First-principles data

We ran HSE06 on r²SCAN geometries on GaAs:Te (F-43m, [Te] = 1.4×10²¹ cm⁻³, 6.25% of the As sublattice) (regularly spaced neutral dopants, constrained to the pristine r2SCAN cell, no SO coupling) (remark: not checked against measurements) and found that its n/ND is 1 and its theoretical EC − EV of the undoped host is 1.300 eV.
When 3C-SiC (F-43m) with P on 0.926% of the C sites (4.5×10²⁰ cm⁻³) (periodic array of neutral dopants, at the undoped r2SCAN lattice, no spin-orbit coupling) is calculated with r2SCAN (remark: not checked against measurements), the n/ND is 1.
We ran TASK on r²SCAN geometries on silicon-doped R3m InGaZnO₄ with a dopant concentration of 3.1×10²¹ cm⁻³ (25% of the indium sites) (crystal with separate Ga and Zn layers, neutral dopants in a periodic supercell, undoped r2SCAN lattice parameters, without SOC) (remark: not checked against measurements) and found that its n/ND is 1.
We ran LAK on r²SCAN geometries on F-43m InP containing 6.1×10²⁰ cm⁻³ of S_P defects (3.12% of P sites) (regular array of uncharged dopant atoms, r2SCAN+rVV10-optimized cell of the undoped host, spin-orbit effects omitted) (remark: not checked against measurements) and found that its n/ND is 1.
We ran LAK on r²SCAN geometries on ZnO (hexagonal, P63mc) with 2.78% Br occupancy on the O site (1.2×10²¹ cm⁻³) (regularly spaced neutral dopants, constrained to the pristine r2SCAN cell, no SO coupling) (remark: not checked against measurements) and found that its n/ND is 1.
We ran LAK on r²SCAN geometries on F-43m 3C-SiC with Te impurities filling 3.7% of the Si sites (N_Te = 1.8×10²¹ cm⁻³) (non-SOC calculation, ordered array of charge-neutral dopants, undoped r2SCAN cell parameters, dopant point group -43m) (remark: not checked against measurements; another form is close in energy, and other methods may prefer it) and found that its n/ND is 2.
We ran TASK on r²SCAN geometries on C2/m β-Ga₂O₃ with 8.33% Zr-for-Ga substitution (3.2×10²¹ dopants per cm³) (neutral dopants periodically arranged on sites with 6-fold oxygen coordination, undoped lattice constants from r2SCAN, SOC omitted) (remark: not checked against measurements; one dopant per cell can't show mixed charge states; dopant states pin the Fermi level, so the carrier count is an estimate) and found that its n/ND is 0.81.
We ran TASK on r²SCAN geometries on heavily doped Ge (Fd-3m) with P substituting for 0.463% of the host atoms (2.0×10²⁰ cm⁻³) (periodic arrangement of neutral dopant atoms, undoped bulk r2SCAN cell dimensions, without spin-orbit coupling, E_CBM evaluated at L) (remark: not checked against measurements) and found that its n/ND is 1.
We ran TASK on r²SCAN geometries on GaN (hexagonal, P63mc) with 6.25% Si occupancy on the Ga site (2.7×10²¹ cm⁻³) (regularly spaced neutral dopants, constrained to the pristine r2SCAN cell, no SO coupling) (remark: not checked against measurements) and found that its n/ND is 1.
We ran LAK on r²SCAN geometries on InAs (F-43m) with Te on 1.56% of the As sites (2.8×10²⁰ cm⁻³) (periodic array of neutral dopants, at the undoped r2SCAN+rVV10 lattice, no spin-orbit coupling) (remark: not checked against measurements) and found that its n/ND is 1.
When ZnO:Al (P6₃mc) with [Al] = 8.8×10²⁰ cm⁻³ (2.08% of Zn sites) (regularly spaced neutral dopants, constrained to the pristine r2SCAN cell, no SO coupling) is calculated with LAK on r²SCAN geometries (remark: not checked against measurements), the n/ND is 1.
When heavily doped Ge (Fd-3m) with P substituting for 1.56% of the host atoms (6.8×10²⁰ cm⁻³) (periodic arrangement of neutral dopant atoms, undoped bulk r2SCAN cell dimensions, without spin-orbit coupling, E_CBM evaluated at L) is calculated with r2SCAN (remark: not checked against measurements), the n/ND is 1.
We ran TASK on r²SCAN geometries on cubic In₂O₃ (space group Ia-3) in which Zr replaces 3.12% of the In atoms (9.5×10²⁰ cm⁻³) (ordered neutral dopants, site CN = 6 (O neighbors), undoped-host lattice (r2SCAN), site sym. 2, w/o SOC) (remark: not checked against measurements; another form is close in energy, and other methods may prefer it) and found that its n/ND is 1.
We ran TASK on r²SCAN geometries on F-43m InAs containing 5.6×10²⁰ cm⁻³ of Sn_In defects (3.12% of In sites) (regular array of uncharged dopant atoms, r2SCAN+rVV10-optimized cell of the undoped host, spin-orbit effects omitted) (remark: not checked against measurements) and found that its n/ND is 1.
When cerium-doped R3m InGaZnO₄ with a dopant concentration of 1.4×10²¹ cm⁻³ (11.1% of the gallium sites) (crystal with separate Ga and Zn layers, neutral dopants in a periodic supercell, undoped r2SCAN lattice parameters, without SOC) is calculated with LAK on r²SCAN geometries (remark: not checked against measurements; one dopant per cell can't show mixed charge states; dopant states pin the Fermi level, so the carrier count is an estimate), the n/ND is 0.20.
We ran TASK on r²SCAN geometries on β-Ga2O3 (C2/m) with Hf on 8.33% of the Ga sites (3.2×10²¹ cm⁻³) (periodic array of neutral dopants, site beside 6 O, at the undoped r2SCAN lattice, no spin-orbit coupling) (remark: not checked against measurements) and found that its n/ND is 1.